Computed values

Task: estimate the PET-OMat-S (machine-learned potential) result for ordered Sc0.4Ga0.6N (Imm2).
Answer: bulk elastic modulus 148 GPa